one Pd atom on free-standing monolayer 1H-WSe2 with O in place of one Se of the upper face (where it lands from above) was studied in r²SCAN+rVV10 (remark: this method missed its lab check), where its height above the mid-plane of the sheet equals 2.85 Å.

Gd in place of Hf at the 180° domain wall on (010) in polar orthorhombic (Pca21) HfO2 (with the tetragonal pattern reversed and the polar layers in register, which is locally Pbca, charge -1, defect at (0, 0, 0) of the non-polar parent's cell, one defect per 53 Å² of wall, wall moving with oxygen crossing the cation plane) was studied in PBEsol on r²SCAN+rVV10 geometries (remark: not checked against measurements), where its energy barrier for moving the defect-free domain wall over the same wall area equals 0.806 eV.

A surface Si atom (bonded to 3 O, and to C of the adsorbate; 1.2 Å below the adsorbate-free surface's top heavy atom) beside reacted C2H4 (inserted into a surface Si-O bond) on a-SiO₂ functionalized with OH at 4.1 groups/nm² (at a coverage of 0.69/nm²) was studied in r²SCAN ΔSCF on r²SCAN+rVV10 geometries (remark: its lab check passed, but had no case like this; one small patch, and a learned potential made the glass; the surface is metastable, as it has a lower form; other products may be lower), where its Si 2p3/2 core ionization energy (relative to the vacuum level of the surface with no adsorbate, calibrated using one experimental peak) equals 108.32 eV, its E_B(Si 2p3/2) − E_B(substrate Si 2p3/2) equals -0.54 eV, its initial-state contribution to the Si 2p3/2 core-level shift relative to the substrate peak equals -0.56 eV and its final-state term of ΔE_B(Si 2p3/2) relative to the substrate peak equals 0.02 eV.

Within ωB97M-V/SMD//B3LYP-D4, the first transition state in the aqueous cleavage of the Si-C bond of SiF-CH2 at a corner of the cage Si4(CH2)6, whose other corners bear H (a cluster model of SiC) by water (3 further explicit waters, in pure water, associative path; at this point: Si-O forms) is found to have a Si–C(leaving group) Wiberg bond index of 0.74, an IAO partial charge of the central Si of 1.57 e, an IAO charge on the leaving C of -1.09 e and a Wiberg bond index of the forming Si–O bond of 0.41.

Within ωB97M-V//ωB97X-D3(BJ), the product complex of the gas-phase silylation Co(acac)2 + SiH4 → Co(SiH3)(acac) + Hacac (quartet; Hacac: acetylacetone (enol), acac: acetylacetonate) (remark: not checked against measurements) is found to have a 298 K enthalpy referenced to the isolated reactants of 91.9 kJ/mol.

Within r²SCAN+rVV10//rev-vdW-DF2, CH₃C overlayer on Ru(0001) (slab area 1.02 × 10⁻¹⁴ cm² per cell) is found to have an E_f per adsorbate at 9.8 nm⁻² (average, referenced to CH₄(g) and H₂(g)) of 1.35 eV, an E_f per adsorbate at 10.8 nm⁻² (average, referenced to CH₄(g) and H₂(g)) of 1.56 eV and an E_f per adsorbate at 11.8 nm⁻² (average, referenced to CH₄(g) and H₂(g)) of 1.78 eV.

Within DFT-HSE06, the Ni_Sn defect in rutile SnO₂ (neutral charge state) is found to have a Ni–O interatomic distance (4 closest O neighbours) of 1.92 Å, a k_stretch(Ni–O) for the 4 nearest O atoms of 4.9 eV/Å², a nickel–oxygen separation for the 5th to 6th closest neighbouring oxygen atoms of 1.93 Å and a bond-stretching force constant k between Ni and its 5th through 6th closest O atoms of 3.7 eV/Å².

the C–Tc pair (neutral atoms, isolated) (lowest-energy electronic solution found, interaction potential in units of the bare nucleus–nucleus Coulomb energy) was studied in scalar-relativistic r²SCAN (remark: not checked against measurements), where its interatomic screening function at 0.15 Å separation equals 0.345, its interatomic screening function at 0.2 Å separation equals 0.270, its interatomic screening function at 0.25 Å separation equals 0.216, its interatomic screening function at 0.3 Å separation equals 0.171, its interatomic screening function at 0.35 Å separation equals 0.136 and its interatomic screening function at 0.4 Å separation equals 0.109.